* cubic InYFr2I6 (Fm-3m): r2SCAN + spin-orbit coupling SOC-corrected r2SCAN band gap 2.47 eV
* triclinic N2H10In2B2P4O18 (P-1): r2SCAN meta-GGA H–O nearest-neighbor distance 0.97 Å, N–H nearest-neighbor distance 1.03 Å, B–O nearest-neighbor distance 1.45 Å, P–O nearest-neighbor distance 1.51 Å, In–O nearest-neighbor distance 2.12 Å
* monoclinic Pu2BaCl8 (Cm): r2SCAN+U width of the fully spin-polarized energy window below the VBM 1.22 eV, opposite-spin CBM relative to the overall CBM 1.64 eV
* Zr2NiAl3 (P63/mmc): r2SCAN meta-GGA reflectance at 450 nm 49 %, reflectance at 550 nm 52 %, reflectance at 633 nm 53 %, reflectance at 650 nm 53 %
* monoclinic AuSbS3 (P21/c): HSE06 hybrid DFT theoretical bandgap 1.44 eV
* hexagonal AuSrAs (P-6m2): r2SCAN+rVV10 shear modulus 36.9 GPa, elastic modulus 93.4 GPa, Poisson's ratio (μ) 0.26, mass per unit volume 8.16 g/cm³, bulk modulus B 61.8 GPa, universal elastic anisotropy (AU) 0.43
* tetragonal SnAl3Au4Sr2 (P-4m2): r2SCAN meta-GGA shear modulus 28.4 GPa, elastic modulus 76.1 GPa, Poisson's ratio (μ) 0.34, mass per unit volume 8.74 g/cm³, bulk modulus B 78.1 GPa, universal elastic anisotropy (AU) 0.42
* triclinic C9H16B9NO (P-1): r2SCAN + spin-orbit coupling SOC-corrected r2SCAN band gap 3.08 eV
* tetragonal ZnPr2BaS5 (I4/mcm): r2SCAN meta-GGA average electron effective mass 0.49 m_e
* rhombohedral MnNd7Br12 (R-3): r2SCAN+rVV10 total mag. moment w/o 4f contribution 0.00 μB per formula unit
* Y2ZnS (Cmcm): r2SCAN meta-GGA interband imaginary permittivity ε″ at 0.5 eV 44, interband imaginary permittivity ε″ at 0.75 eV 50, interband imaginary permittivity ε″ at 1 eV 32, interband imaginary permittivity ε″ at 1.25 eV 22, interband imaginary permittivity ε″ at 1.5 eV 19, interband imaginary permittivity ε″ at 2 eV 8.0
* tetragonal AlIrSrSi2 (I-4m2): HSE06 hybrid DFT theoretical bandgap 0.00 eV
* tetragonal Pd3CoLa2As4 (P-4m2): r2SCAN meta-GGA lanthanum electric field gradient (Vzz) 0.40 ×10²¹ V/m², asymmetry parameter of the electric field gradient at La 0.42, size of the La NMR quadrupolar coupling CQ 1.97 MHz, max. NQR freq. (La) 0.415 MHz, cobalt electric field gradient (Vzz) -3.77 ×10²¹ V/m², asymmetry parameter of the electric field gradient at Co 0.00
* orthorhombic N2H8BeF4 (Pnma): HSE06 hybrid DFT theoretical bandgap 9.07 eV
* Fe38O39 (P-1): r2SCAN+U total magnetic moment per atom 0.00 μ_B/atom
* hexagonal Fe3ZrGe2 (P63/mmc): r2SCAN meta-GGA number of 4p electrons per germanium atom in filled states 3.2, occupied Ge 4p band center relative to the Fermi level -3.86 eV